Simulation summary

1. A15 SnV3, (001) in-plane biaxial strain of -0.5%: r2SCAN meta-GGA density 7.544 g/cm³, mean distance to the nearest neighbour 2.525 Å, shortest distance from Sn to its first shell of neighbours 2.750 Å, longest distance from Sn to its first shell of neighbours 2.761 Å, strain normal to the (001) plane 0.446 %
2. Na2Li2SnO4 (C2/m): DFT (PBEsol) elastic Debye temperature 486.2 K
3. Cd2Sn2S3Se (R3m), on the lattice of Pb2Sn2S3Se: TPSSh computed band gap 0.77 eV
4. La3AlS (Pm-3m): r2SCAN-L formation energy -0.87 eV/atom
5. KSbTe2 (R-3m): GW (G0W0@r2SCAN) computed band gap 1.32 eV
6. B3AlN3As (Cm): HISS elastic Debye temperature 1091 K
7. Co3NbTi4 (P4/mmm): PET-OMat-S (machine-learned potential) volume 14.3 Å³/atom
8. In2ZnZr (P4/mmm), at 1.5 GPa: DFT (PBEsol) lowest optical phonon at the zone centre (negative if imaginary) 111.5 cm⁻¹
9. HfBa2Se4 (I4/mmm): DFT (PBEsol) elastic Debye temperature 220.3 K
10. SnZn3Te4 (P-43m): r2SCAN meta-GGA density 5.249 g/cm³, mean distance to the nearest neighbour 2.735 Å, lattice constant a 6.391 Å, mean distance from the Sn site to its 4 nearest neighbours 3.020 Å
11. TlSrKCl6 (P312): HISS computed band gap 4.29 eV
12. PbSrSe2 (R-3m): r2SCAN meta-GGA electron effective mass 0.24 m_e
13. YPd2Ge2 (I4/mmm): PET-OMAD-S (machine-learned potential) volume 17.8 Å³/atom
14. AuCuSr4 (P4/mmm): DFT (PBEsol) elastic constant C33 51.83 GPa, elastic constant C44 0.63 GPa, Drude plasma energy (mean over directions) 3.236 eV, Drude plasma energy (in the basal plane) 3.147 eV, Drude plasma energy (along c) 3.409 eV, resistivity times mean free path, ρλ (mean over directions) 18.79 10⁻¹⁶ Ω m²
15. Al3Co2Nb (P4/mmm): DFT (PBEsol) volume 12.9 Å³/atom
16. In4AlAs3Sb2 (R3m), +1.5% biaxial strain in the (0001) plane, other dimensions held: r2SCAN meta-GGA (remark: without LO-TO splitting) highest zone-center phonon 311 cm-1
17. Ni3PdSi4 (Amm2), (100) in-plane biaxial strain of -2%: HSE06 hybrid DFT computed band gap 0.00 eV
18. AlIr (Pm): r2SCAN+SOC density of states within about 0.2 eV of the Fermi level 0.372 states/eV per atom
19. NaBC (P63/mmc): r2SCAN meta-GGA volume 9.5 Å³/atom
20. Au4MnHf (P4/mmm), at 16 GPa: r2SCAN meta-GGA volume 16.2 Å³/atom
21. Ca2TeI2 (R-3m): PBE0+SOC computed smallest direct gap 4.799 eV
22. TlPSSe2 (Immm): DFT (PBEsol) (remark: doubtful) mean electronic relative permittivity 8.929, long-wavelength refractive index (mean over directions) 2.988
23. Pt2CuAu (I4/mmm): PET-OMAD-S (machine-learned potential) (remark: without LO-TO splitting) highest zone-center phonon 192 cm-1
24. Hf2Ta2Al3 (P6/mmm): DFT (PBEsol) computed band gap 0.00 eV
25. B2NP (P-4m2), +2% biaxial strain in the (001) plane, other dimensions held: WC computed band gap 0.40 eV
26. Mg2SnGeN4 (Pmn21), -1.5% uniaxial strain along [100]: DD-RSH-CAM computed band gap 3.37 eV
27. AlCuAg (Fmmm): HSE06 hybrid DFT (remark: without LO-TO splitting) highest zone-center phonon 310 cm-1
28. ZnHgCd2Te4 (P-4m2): DFT-LDA lowest optical phonon at the zone centre (negative if imaginary) 22.16 cm⁻¹
29. GaNb2SnSb2 (P-4m2): r2SCAN meta-GGA formation energy -0.29 eV/atom
30. Co4NbTa3Si4 (P-43m): HSE06 hybrid DFT computed band gap 1.81 eV
31. InScZnLi2Se4S (Cm): DFT (PBEsol) mean electronic relative permittivity 5.932, long-wavelength refractive index (mean over directions) 2.436
32. BiLu2SbO6 (R3): DFT (PBEsol) bulk modulus 38 GPa